Simulation summary

- CaMgSb2 (space group Pmmn), (100) slab, d_slab = 6.5 Å: HSE06 work function φ 4.3 eV
- LaZrTaN3 (space group P21/m), C substituting for N (4-fold site), 1 in 12: r2SCAN+SOC (remark: doubtful: it includes the strain energy of another functional's geometry) energy of substitution 2.2 eV
- Pd5InGe (space group P4/mmm), Zn_Pd center (12-fold site), 1 in every 20 substituted: r2SCAN+D3(BJ)-ATM+SOC energy of substitution -0.1 eV
- MnAsSe4 (space group C2/m), sheet, 2 layers: rVV10 work function φ 5.6 eV
- BaO8Cl2 (space group Fddd), F substituting for O (2-fold site), 1 in 32: r2SCAN+D4 energy of substitution 0.0 eV
- MgRhCoSi (space group F-43m), (110) surface, 8.2 Å film: r2SCAN D(E) averaged from about 0.2 eV below to about 0.2 eV above EF 0.614 states/eV per atom
- Hf2SnSe6, V substituting for Sn in a sheet, 1 in 4: r2SCAN+rVV10 (remark: doubtful: it includes the strain energy of another functional's geometry) energy of substitution -1.1 eV
- ordered Sn0.75Ge0.25O2 (space group Immm), (010) slab, d_slab = 9.9 Å: HSE06 average distance from each atom to its closest neighbor 1.930 Å, height difference between the highest and lowest nuclei in the film 9.323 Å, separation of the closest pair of atoms 1.815 Å
- CdGeTeO6 (space group P312), (11-20) slab, d_slab = 10.1 Å: MACE-MPA-0 (machine-learned potential) γ_surf 1.1 J/m²
- EuFCl (space group P4/nmm), (100) surface, 4.0 Å film: HSE06 calculated bandgap 2.8 eV
- SrPd2Zn (space group C2/m), V_Zn[0] center (site 2 of 2), calculated in a cell of 36 atoms: rev-vdW-DF2 D(E) averaged from about 0.4 eV below to about 0.4 eV above EF 0.354 states/eV per atom
- Cu2In (space group Cmcm), Cu_In[0] center, calculated in a cell of 36 atoms: PBEsol D(E) averaged from about 0.4 eV below to about 0.4 eV above EF 0.286 states/eV per atom